amorphous InGaZnO4 (cooled at 3 K/ps), O atom (bonded to 1 In, 1 Ga and 1 Zn at 1.81 to 2.03 Å), defect-free, quenched sample 4 | r2SCAN with semicore states (remark: such values missed their lab check; a learned potential made the glass) | oxygen-17 quadrupolar coupling C_Q 5.48 MHz